PET-OMat-S (machine-learned potential) run on Ni3Ga [I4/mmm] finished: mean atomic volume = 11.4 A^3/atom
r2SCAN meta-GGA run on CrPt4RhP [P4/mmm] finished: mean atomic volume = 14.8 A^3/atom